Calculated properties

BEEF-vdW on rescaled rev-vdW-DF2 geometries predicts that H in place of one Si atom 0.3 Å below the Si-terminated C49-TiSi2(021) surface (axes a < c < b, H sits at the side of the vacancy, whose formation is included) (remark: the same calculation in rev-vdW-DF2 missed its lab check on pure metals; the real surface would probably be partly covered by its own adatoms) has a ΔE_sub for H replacing Si, gas-phase ½ H2 and solid Si references of 0.50 eV and a segregation energy ΔE_seg referenced to a like site 5.1 Å beneath the surface (negative values favour this site) of -1.54 eV. r2SCAN+rVV10 predicts that an O atom (bonded to C; accepting an H bond from O) of intact adsorbed hexafluoroacetylacetone (enol) on bare MgO(100) (coverage 0.71 per nm²) (remark: at best metastable, as a reacted form is lower; a bond of the surface opens) has an interatomic distance between bonded O and C atoms of 1.27 Å, an acceptor···H separation in the H bond accepted from O–H of 1.39 Å and a vertical distance above the highest heavy atom of the adsorbate-free surface of 3.1 Å. PBE0-D3(BJ)//ωB97X-D3(BJ) gives the gas-phase abstraction Sc(Me-amd)Cp2 + H → Sc(CH3NC(CH3)NCH2)Cp2 + H2 (Me-amd: N,N'-dimethylacetamidinate) (remark: the same calculation in ωB97M-V missed its lab check on activation energies) an enthalpic barrier at 298 K from infinitely separated reactants along the doublet reaction path of -7.8 kJ/mol. HSE06 predicts that the point defect Co_{Al} in rhombohedral AlLaO3 [R-3c, rhombohedral] (lowest formation energy configuration for each q) (remark: rough, as the host's stress is far from linear; the supercell may bias an open shell's anisotropy; a doubtful electronic state; not checked against measurements) has a thermodynamic transition level ε(+1/0) relative to the valence band maximum at a hydrostatic volumetric strain of -1.5% of 0.989 eV, a thermodynamic transition level ε(+1/0) relative to the valence band maximum at a hydrostatic volumetric strain of +1.5% of 0.976 eV, a defect level E(+1/0) − E_v, (001) biaxial strain of +2% of 0.889 eV, a (+1/0) charge transition level above the VBM at -1% strain under uniaxial stress along [100] of 0.903 eV and a (+1/0) charge transition level above the VBM at +1% strain under uniaxial stress along [100] of 0.947 eV. r2SCAN on HSE06 geometries predicts that Hf on La's site next to Hf on La's site in hexagonal La2O3 [P-3m1] (charge -1, spin 1/2, about C1 symmetry, nucleus: La with 7 O at 2.31 to 2.79 Å, 3.84 Å from the atom with the most spin) (remark: this charge is never the stable one; the cell is far too small for this state) has a ∫(ρ↑ − ρ↓) dV over the atom's Voronoi cell of 0.006 electrons. LDA predicts that zinc blende AlN with Mg on 8.33% of the cation sites and Sn on 8.33% of the cation sites (stress-free, one quasi-random Al40Mg4Sn4N48 cell) (remark: not checked against measurements) has a cell length a of 4.411 Å. r2SCAN+rVV10 gives the reaction O-H* + O-AlBr2* → (O)2AlBr* + HBr (later ligand exchange; following O-H* + AlBr3 → O-AlBr2* + HBr; the grafted Al is bonded to one O and one OH of the surface) on amorphous SiO2 surface with an OH density of 4.1 nm⁻² (surface cell area 1.45 nm²) (remark: this method missed its lab check on barriers; one patch of a glass that a learned potential made; other bonds change too) an E_a,rev (from adsorbed products) of 0.40 eV and a max(E_j − E_i) over all states i and later states j of the reaction path, including the desorbed state of 1.85 eV. rev-vdW-DF2 gives the band of the C-C stretch of CH3 bonded to C (mixed with the N-C stretch of CH2 bonded to C and N; the lower in wavenumber of 2 such; 2 modes per cell) at the reacting site after the step Si-H* + Hf(NEtMe)4 → Si-Hf(NEtMe)3* + HNEtMe on H:Si0.5Ge0.5(100)-2×1 with both atoms of every dimer singly H-terminated (1.2 nm² supercell) (remark: one random arrangement of the alloy; the product may have lower forms) a mean bond distance of the stretching bonds of 1.531 Å. PBEsol gives one tungsten adatom on a 1×1 commensurate copper overlayer two atomic layers thick on Rh(111) (remark: the same calculation in r2SCAN+rVV10 missed its lab check on metal adatoms; a lower site may have been missed; functionals disagree on its spin; the added element's arrangement is assumed; one such structure, met by chance) an atomic adsorption energy with respect to the isolated atom, once incorporated into or reconstructing the surface of -6.165 eV. r2SCAN predicts that an O atom (bonded to 4 In; 3.87 Å from the defect) at interstitial H (charge -1; as a hydroxyl; nearest metals In at 2.6 Å, In at 2.7 Å, In at 2.8 Å, In at 3.5 Å and In at 3.6 Å) in am-In2O3 (remark: not checked against measurements; a learned potential made the glass; the structure isn't a minimum in HSE06; it may ionize in a larger cell; metals trap two of the electrons, and in HSE06 such forms are almost never as stable as charge +1; includes a lasting rearrangement of the glass; without the cell's charged background, about 0.2 eV higher per unit of positive charge; with the core hole its sign may differ) has an O 1s binding energy shift without final-state effects, relative to the O average in the defect-free film of -0.04 eV and an initial-state O 1s core-level binding energy shift relative to the same atom in the defect-free structure of 0.20 eV. HSE06 gives the point defect Ce_{B} in Al7BN8 [Cm, monoclinic] (ordered alloy) (remark: not checked against measurements) a zero-phonon line for electron capture in charge state +1 of 2.90 eV, an E_rel (e⁻ capture at q = +1) of 0.82 eV, an average phonon energy ⟨ħω⟩ for electron trapping at a defect of charge +1 of 88 meV, a Huang–Rhys factor (lower bound) for electron capture in the +1 charge state of 9.3, a classical energy barrier to non-radiative electron capture by the defect in charge state +1 of 1.32 eV and a PL peak position for radiative electron capture by the +1 charge state of 2.08 eV. r2SCAN predicts that the point defect C_{Al} in AlN (net spin moment: 0 μB for charge -1, 1 μB for charge -2, metastable defect configuration for charge -1) (remark: it has rearranged away from the named sites; one charge is never the lowest (negative U)) has a generalised configuration coordinate offset ΔQ between the -1 and -2 charge states of 4.64 amu^½ Å and a maximum displacement of any atom between the q = -1 and q = -2 geometries of 0.90 Å. harmonic transition-state theory on RPBE//rev-vdW-DF2 predicts that the surface reaction Al(CH3)3(ads) → Al(CH3)2(ads) + CH3(ads) on (CH3)3CN-covered Mo(110) (2.9 (CH3)3CN per nm²) (1.75 nm² surface supercell) (remark: an adsorbed state may be short-lived; may be too fast, as any rise to the separated fragments isn't counted; the reactant is unbound in this method, so this means little) has a log10 of the forward rate constant in s⁻¹ at 200 °C of 12.3, a log10 of the forward rate constant in s⁻¹ at 300 °C of 12.4 and a log10 of the forward rate constant in s⁻¹ at 400 °C of 12.4. HSEsol predicts that Mg on Al's site next to Mg on Al's site in α-Al2O3 [R-3c] (in its lowest form at each charge) (remark: the spin is unsure; the supercell may bias an open shell's anisotropy; not checked against measurements) has a lowest principal value of the defect elastic dipole, q = +1, Fermi energy at the valence-band maximum (expansion positive) of 12.3 eV, a second-largest principal value of the elastic dipole tensor P_ij at q = +1 with the Fermi level at the valence band edge (positive sign for expansion) of 18.6 eV and a largest eigenvalue of the defect force-dipole tensor at charge +1, with the Fermi level at the valence band edge (positive when the defect expands the lattice) of 24.1 eV. rev-vdW-DF2 predicts that Sn in place of one Mo atom 4.6 Å below the Si-terminated hexagonal MoSi2(10-11) surface (remark: this method missed its lab check on pure metals) has a substitutional defect formation energy with chemical potentials from solid α-Sn and solid Mo of 5.13 eV. HSE06//r2SCAN+rVV10 predicts that initially clean m-ZrO2(001) with 2.8 HCl/nm² adsorbed (rearranged structure) (surface unit cell of 1.07 nm²) (remark: a rebuilt layer, which a real surface needn't reach) has an E_HOMO of the slab's top half (vs. vacuum level) of -8.57 eV and a LUMO level of the upper half of the slab relative to vacuum of -3.10 eV. RPBE on r2SCAN geometries gives the recoil ejection of HfS from the surface of monoclinic HfO2(-111):S (5.3 S per nm² in place of O, initially bare) (outward normal kick, whole HfS moiety with shared ligands, anchored by 3 Hf-O, 2 Hf-S and 1 S-Hf bonds, Hf 1.44 Å below the highest atom, 1.31 nm² cell, 0 K) (remark: not checked against measurements) an energy to remove a neutral HfS fragment to infinity without any relaxation of 12.46 eV. r2SCAN gives a Zn atom (bonded to 4 O; 3.68 Å from the defect) at an O vacancy (charge 0; the missing O was bonded to 4 Zn; nearest metals Zn at 1.6 Å, Zn at 1.6 Å, Zn at 1.7 Å, Zn at 2.1 Å and Ga at 3.5 Å) in In-Ga-Zn oxide (amorphous, 5:1:6 metal atomic ratio) (remark: such values missed their lab check; a learned potential made the glass) a ⁶⁷Zn C_Q of 22.5 MHz and a η (EFG) of 0.18. transition-state theory on HSE06-D3(BJ)//r2SCAN+rVV10 with a ωB97M-V cluster correction predicts that the etch step (*N)2(*NH)SiF + H2O(g) → (*N)(*NH)SiF(OH) + *NH (H2O breaking the Si-N back bond (to *N)) on β-Si3N4(0001) with 6.0 F and 6.0 NH per nm² (1.50 nm² cell) (remark: r2SCAN+rVV10 missed its lab check on barriers) has a log base 10 of the number of barrier crossings per second per open site from the gas at 25 °C and 1 Torr of -23.4, a log base 10 of the number of barrier crossings per second per open site from the gas at 250 °C and 1 Torr of -12.8, a log base 10 of the number of barrier crossings per second per open site from the gas at 600 °C and 1 Torr of -7.0, a log10 of the elementary-step rate constant in s⁻¹ from the adsorbed state at T = 25 °C of -19.5, a log10 of the elementary-step rate constant in s⁻¹ from the adsorbed state at T = 250 °C of -6.7 and a log10 of the elementary-step rate constant in s⁻¹ from the adsorbed state at T = 600 °C of 0.1. HSE06 predicts that interstitially incorporated Fe close to where the SiO2 film meets the Si(001) substrate in model 2 (1.5 Å into Si from interface 1, 4 O bond(s) at q = +2, 6 Si bond(s) at q = -2) (remark: one site in one model; the defect moves or rebonds away from this site; this method missed its lab check) has a Fermi-contact term A_iso for Fe-57, atom of highest spin density, q = 0 of -23.1 MHz. r2SCAN predicts that an extra N atom in amorphous Al60Ti40 (in one cell, at the highest saddle of the easiest endless path, with nearby atoms Al 1.90, Al 1.95, Ti 1.95, Ti 2.18 Å away) (remark: a learned potential made the glass; no mode is imaginary here, as the unstable one also moves the host) has a wavenumber of the lowest of three localised nitrogen modes in a rigid host of 132 cm⁻¹, a frequency of the second-lowest of the three nitrogen vibrational modes with the host held fixed of 447 cm⁻¹ and a nitrogen vibrational wavenumber in the fixed host (highest of three modes) of 572 cm⁻¹. rev-vdW-DF2 gives CH3CH(CH2)NCHCNC(CH3)CH3 adsorbed on the Co/Si-terminated CoSi2(110) surface a smallest bond length between C of the adsorbate and Si of the surface of 1.91 Å, a smallest bond length between N of the adsorbate and Si of the surface of 1.83 Å, a smallest bond length between N of the adsorbate and Co of the surface of 1.96 Å, a d_max(C-C) within the adsorbate of 1.55 Å and a longest C-N bond length in the adsorbate of 1.52 Å. HISS predicts that Si on Ga's site with added H near the interface of Al2SiO5 on GaN(0001) (3.5 Å into the GaN from interface 1, the Ga face, (0001), of GaN against Al2SiO5) (remark: one site in one model; a metastable level in HSE06; the passivant doesn't stay bonded at the defect; the same calculation in HSE06 missed its lab check) has a thermodynamic charge transition level ε(+1/0) referenced to the GaN valence band maximum of 1.68 eV. r2SCAN+rVV10 gives initially clean Ta(110) after adsorption of 1.1 O atoms per nm² (surface unit cell of 0.92 nm²) a mean net atomic charge (Bader) of added O with 3 Ta neighbors of -1.27 e and a mean length of the O-Ta bonds formed by added O with Ta coordination number 3 of 2.045 Å. r2SCAN+rVV10//rev-vdW-DF2 gives the elementary step Al(CH3)3* ⟶ Al(CH3)2* + CH3* on RuAl(100) (Al termination) precovered with 11.2 CO/nm² (1.07 nm² surface supercell) (remark: this method puts whole depositions too far uphill; it may split as it lands; the layer rearranges into a higher form than its reference, and a lower one may exist; an adsorbed state may be short-lived) a reaction energy E_rxn, non-interacting separate adsorbates of 1.31 eV. HSE06 gives oxygen vacancy with incorporated selenium near the interface between amorphous Al2O3 and the amorphous InGaZnO4 beneath it (distance from interface 1 into the amorphous InGaZnO4: 0.2 Å) (remark: one site in one model; the passivant doesn't stay bonded at the defect; its depth differs with its charge) an integrated spin density in charge state +4 of 0.00 μB, a nearest-neighbour distance of the Se atom (Se–O), q = +4 of 1.789 Å and an IAO charge of the Se atom, charge state +4 of 0.84 e. CCSD(T)//ωB97X-D3(BJ) gives the gas-phase dissociative electron attachment e⁻ + YCl2(OSiMe3) → YCl(OSiMe3) + Cl⁻ (remark: not checked against measurements) a thermochemical threshold E_th(0 K) of 1.78 eV. RPBE on r2SCAN geometries gives interstitially incorporated Re in amorphous Ta36Si14N50 (inserted into the largest voids, then relaxed, average over sites) (remark: not checked against measurements; a learned potential made the glass; the glass settled further at some sites; an estimate, as the glass settled further at some sites) a solution energy relative to bulk Re of 1.18 eV. rev-vdW-DF2 predicts that solid Zn2(C7H21N2SSi2)2(Me)2 (C7H21N2SSi2 has SMILES C[S+]([N-][Si](C)(C)C)[N-][Si](C)(C)C) (molecular crystal, space group P21/c, 4 formula units per primitive cell) has an average Zn–N bond length of 2.041 Å, an average Zn–C bond length of 1.973 Å, a min. intermol. H-H dist. of 2.16 Å, a minimum intermolecular S–H distance of 2.94 Å and a minimum intermolecular C–H distance of 2.84 Å. optB86b-vdW gives a 5-layer stack of WS2 in AbA CaC AbA BaB AbA stacking (sites lettered from the bottom, anions in capitals) (remark: not checked against measurements; this method probably binds layers somewhat too strongly) a per-interface interlayer cohesive energy of 25.25 meV Å⁻². RPBE//rev-vdW-DF2 gives the reaction Ru(C2H5)Cp(CO)2* → Ru(C2H5)Cp(CO)* + CO* on Ru(10-15) precovered with 1.8 (Cp) per nm² (1.69 nm² cell) an activation energy from the adsorbed reactant of 0.08 eV and a TS energy vs. gas-phase reactant of -0.46 eV. RPBE gives Y2O3 [Ia-3] (bixbyite-type structure, in shear on (011) along [100], other stresses relaxed) a shear stress (true) at 1.4% applied shear strain of 0.94 GPa, a shear stress (true) at 3.5% applied shear strain of 2.33 GPa, a shear stress (true) at 7% applied shear strain of 4.61 GPa, a shear stress (true) at 10.5% applied shear strain of 6.81 GPa, a shear stress (true) at 14% applied shear strain of 8.87 GPa and a shear stress (true) at 17.5% applied shear strain of 10.7 GPa.